Simulation summary

Q: What does DFT (PBEsol) give for the band of the Si-N stretch of NH bonded to Mo and Si (mixed with the Mo-N stretch of NH bonded to Mo and Si; motion of the slab's own bonds; one mode per cell) at the reacting site after the step N-H* + MoO2Cl2 → N-MoO2Cl* + HCl on Si(100)-(2×1) with 0.5 ML NH2 and 0.5 ML H (one of each on every dimer, NH2 all on one side of the row) (1.2 nm² cell) (remark: not checked against measurements; the product may have lower forms)?
A: The IR intensity per cell from the dynamic dipole normal to the surface is 0.0 km/mol.

Q: What does DFT (PBEsol) give for the band of the rock of CH3 bonded to Si (the 2nd highest in wavenumber of 4 such; one mode per cell) at the reacting site after the step O-H* + SiMe3Cl → O-SiMe2Cl* + CH4 on α-cristobalite SiO2(101) with 4.9 single silanols per nm² (1.6 nm² cell) (remark: not checked against measurements; the product may have lower forms)?
A: The IR intensity per cell from the dynamic dipole normal to the surface is 3.0 km/mol.